Calculated properties

barium iridium rhodium oxide (BaIrRhO$_{6}$) (P312), +1% axial strain in the [0001] direction; SevenNet-0 (machine-learned potential); atomic volume 15.6 Å3/atom
ordered In$_{0.6}$Ga$_{0.2}$Al$_{0.2}$P (Imm2); PET-OMAD-S (machine-learned potential); lowest q = 0 optical phonon frequency ν$_{opt}$ (minus sign if imaginary) 53.46 1/cm; Tr(κ$_{L}$)/3 at 300 K 27.43 W m-1 K-1; directionally averaged lattice thermal conductivity at 300 K without isotope scattering 27.68 W m-1 K-1
lithium titanium telluride (LiTiTe$_{2}$) (P-3m1); PBEsol; D(E) averaged from about 0.2 eV below to about 0.2 eV above E$_{F}$ 0.551 states/eV per atom; average v$_{F}$ 3.040 10⁵ m/s; near-E$_{F}$ spin polarization 19.46 %; max. atomic spin moment m$_{s}$ 0.500 Bohr magnetons
ZrIn2Al (I4/mmm), on the lattice of ZrIn2Ga; PBEsol; phonon resistivity ρ$_{ph}$ perpendicular to c at T = 300 K 10.55 μΩ cm; ρ$_{ph}$(300 K) along c 11.69 μΩ cm; total EPC strength λ 0.188; electronic mean free path ℓ at 300 K 17.04 nm
zinc aluminum titanium oxide (ZnAl$_{2}$TiO$_{6}$) (R3); LDA; atomic volume 9.1 Å3/atom
SnMoS$_{3}$Te (P3m1); r2SCAN+rVV10 (remark: without LO-TO splitting); highest optical phonon frequency at Γ 386 1/cm
BaSnN2 (P4/nmm); SevenNet-0 (machine-learned potential); atomic volume 18.5 Å3/atom
ordered In$_{0.8}$Al$_{0.2}$P$_{0.8}$As$_{0.2}$ (Imm2); PBEsol; directionally averaged hole effective mass (harmonic mean) 0.144 m_e; Voigt–Reuss–Hill shear modulus 33.37 GPa; polycrystalline Young's modulus (Hill) 86.04 GPa; Voigt-Reuss-Hill Poisson ratio ν$_{VRH}$ 0.289; H$_{V}$ (empirical estimate) 5.039 GPa
Rb2SrSe2O8 (R-3m); PBEsol; elastic stiffness c44 19.00 GPa; Voigt-Reuss-Hill Poisson ratio ν$_{VRH}$ 0.305; longitudinal sound velocity v$_{l}$ (polycrystalline) 3.759 km s⁻¹; transverse elastic wave velocity in the polycrystal 1.991 km s⁻¹; elastic-constant Debye temperature T$_{D}$ 262.5 K
ordered In$_{0.5}$Ga$_{0.5}$As$_{0.75}$Sb$_{0.25}$ (P3m1), at a pressure of 0.5 GPa; SevenNet-0 (machine-learned potential); atomic volume 28.0 Å3/atom
In2AlP3 (P-3m1), -3% biaxial strain in the (0001) plane, other dimensions held; WC; D(E) averaged from about 0.2 eV below to about 0.2 eV above E$_{F}$ 0.461 states/eV per atom
YAgSe2 (P212121); PBEsol (remark: without LO-TO splitting); highest optical phonon frequency at Γ 225 1/cm
ordered Ba$_{1.5}$Sr$_{0.5}$GeS$_{4}$ (Pm); r²SCAN; ε$_{∞}$ (isotropic average) 4.556; directionally averaged long-wavelength refractive index 2.135
CsAu3Se2 (P-3m1), on the lattice of CsAu3Te2; HSE06; mean distance to the closest neighbouring atom 2.725 angstrom; average of the 3 shortest interatomic distances from the Se site 2.438 angstrom
Ta2Sn (I4/mmm); rSCAN; D(E) averaged from about 0.2 eV below to about 0.2 eV above E$_{F}$ 0.386 states/eV per atom; average v$_{F}$ 5.463 10⁵ m/s
barium manganese oxide (Ba$_{3}$Mn$_{2}$O$_{5}$) (Immm); HISS (remark: not the ground state); atomic volume 16.2 Å3/atom
intermetallic LaIr$_{3}$Cu$_{2}$ (P6/mmm); SG4; D(E) averaged from about 0.2 eV below to about 0.2 eV above E$_{F}$ 0.807 states/eV per atom
ordered GaAs$_{0.8}$Sb$_{0.2}$ (I-4m2); PBEsol; atomic volume 23.8 Å3/atom
D03 Fe$_{3}$Ga, at a pressure of 2 GPa; PBEsol+DMFT; largest lasting magnetic moment of any d shell in the paramagnetic regime 2.336 Bohr magnetons; largest instantaneous d-shell magnetic moment 2.619 Bohr magnetons
SiI4 (I-42m); rVV10 (remark: without LO-TO splitting); highest optical phonon frequency at Γ 360 1/cm
PdAu2In4 (R-3m); TM; formation energy from the elements -0.22 eV/atom
NbCo2Zn (Fm-3m), +2.4% biaxial strain in the (001) plane; r²SCAN; atomic volume 13.0 Å3/atom
zirconium iridium phosphide (ZrIrP) (F-43m); PBEsol (remark: doubtful); static dielectric constant 23.0
intermetallic ZrNiCu$_{4}$ (F-43m); AM05; formation energy from the elements -0.17 eV/atom